Computed values

| compound | symmetry | system | theory | remark | weakest principal component of the ¹H hyperfine interaction [MHz] | intermediate-magnitude principal value of the ¹H hyperfine tensor [MHz] | ¹H principal hyperfine coupling constant (largest in magnitude) [MHz] |
|---|---|---|---|---|---|---|---|
| beta-Si<sub>3</sub>N<sub>4</sub> | P6<sub>3</sub>/m, hexagonal | interstitial H atom neighboring Al on the Si site, charge -1, spin 1/2, about Cs symmetry, nucleus: H with 3 N at 2.37 to 2.51 Å, 1 Al at 2.59 Å and 1 Si at 2.71 Å, part of the defect and with the most spin | HSE06 | this charge is never the stable one | 1354 | 1357 | 1359 |
| 4H-SiC | - | interstitial H atom neighboring P on the C site, 4H polytype, charge +1, spin 1/2, on the hexagonal site of C, about Cs symmetry, nucleus: H with 1 P at 1.72 Å and 1 Si at 1.95 Å, part of the defect and with the most spin | HSE06 | this charge is never the stable one | 793 | 796 | 801 |
| low quartz (SiO<sub>2</sub>) | - | interstitial H atom neighboring a Si vacancy, charge -2, spin 1/2, about C1 symmetry, nucleus: H with 1 O at 1.07 Å, part of the defect, 2.52 Å from the atom with the most spin | HSE06 | - | -3.63 | -5.53 | 9.79 |
| HfO<sub>2</sub> | Pca2<sub>1</sub>, orthorhombic | interstitial H atom, charge 0, spin 1/2, about C1 symmetry, nucleus: H with 1 O at 1.05 Å and 3 Hf at 2.30 to 2.54 Å, part of the defect and with the most spin | HSE06 | this charge is never the stable one; the electron may be partly the host's own | 28.4 | 32.0 | 97.3 |